DFT results

[DFT-PBEsol] Al4PAs3 (Pm): density = 3.398 g/cm³, mean distance to the nearest neighbour = 2.414 Å, lattice constant a = 6.520 Å, lattice constant b = 3.969 Å, lattice constant c = 6.867 Å, β of the conventional cell = 90.00 °
[DFT-PBEsol] AuCuIn2O4 (C2/m), (010) surface, 5.0 Å film: electron affinity = 4.39 eV
[DFT-PBE] Y3Si2I (P-3m1): density of states within about 0.4 eV of the Fermi level = 0.324 states/eV per atom
[DFT-PBEsol] CdHg2Zn3Se3Te3 (P31m): volume = 28.2 Å³ per atom
[HSE06+D3(BJ)] Bi2Sb4Se9, atomically thin sheet: ionization energy = 5.81 eV
[PBEsol+D3(BJ)] GaB6As (C2), neutral interstitial As, 32-site supercell: density of states within about 0.4 eV of the Fermi level = 0.140 states/eV per atom
[PBE0@PBE] SnGeS2Se2 (Pm), atomically thin sheet, number of layers: 3: computed band gap = 1.35 eV
[DFT-HSE06] NiNbO4(001) slab (P2/c), 5.0 Å thin film: computed band gap = 2.09 eV
[PET-MAD-S 1.6 (machine-learned potential)] PbFBr (P4/nmm), atomically thin sheet, 1-layer-thick film (remark: doubtful: it includes the strain energy of another functional's geometry): formation energy = -1.91 eV per atom
[PBE+D3(BJ)] ZrSSe (P3m1), atomically thin sheet, number of layers: 3 (remark: doubtful): ionization energy = 5.77 eV
[AM05] K2GeAs2 (Ibam): computed widest gap near the Fermi level = 0.875 eV, computed gap between filled and empty levels = 0.875 eV
[HSE03] SnZnSe2 (R3m), atomically thin sheet, number of layers: 3 (remark: doubtful): ionization energy = 6.66 eV